## ZrTaNbIr in F-43m
DFT (r2SCAN) results
elastic shear modulus: 77.8 GPa
E-modulus: 207 GPa
Poisson ratio (ν): 0.33
density: 13.3 g/cm^3
B: 206 GPa
universal anisotropy index A^U: 0.24

## Ta$_4$VFe$_3$ intermetallic in Pmmm
DFT (r2SCAN) results
calculated E$_{gap}$: 0.00 eV

## Hf$_2$MoSi$_2$ (hafnium molybdenum silicide) in P4/mbm
DFT (r2SCAN) results
remark: metallic, and in good metals electrons carry most of the heat
bulk-to-shear modulus ratio: 1.54
P-wave velocity V$_P$: 5.78 km/s
shear wave velocity: 3.41 km/s
mean sound speed: 3.78 km/s
Debye temperature (Θ$_D$): 441 K
κ$_{min}$: 1.1 W/(m·K)

## SrCu$_3$Pd$_4$O$_{12}$ (strontium copper palladium oxide) in Im$\bar{3}$
r²SCAN+U results
average QTAIM charge of Sr: 1.63 e
average QTAIM charge of Cu: 1.25 e
average QTAIM charge of Pd: 1.51 e
average QTAIM charge of O: -0.95 e

## PbNpBO6 in C2
DFT (r2SCAN) results
B–O nearest-neighbor distance: 1.47 Å
Np–O nearest-neighbor distance: 1.80 Å
Pb–O nearest-neighbor distance: 2.46 Å

## CaAu$_4$Ga$_4$ intermetallic in P4$_2$/nmc
DFT (r2SCAN) results
DOS at E$_F$ with SOC: 0.35 per eV per atom

## La$_2$Pt$_5$Ga$_3$ intermetallic in Ibam
DFT (r2SCAN) results
spectral reflectance R(λ) at 450 nm: 47 %
spectral reflectance R(λ) at 550 nm: 44 %
spectral reflectance R(λ) at 633 nm: 55 %
spectral reflectance R(λ) at 650 nm: 57 %

## Sc$_3$Zn$_2$Ga intermetallic in P4/mmm
DFT (r2SCAN) results
mean interband ε″ (800–2500 nm): 15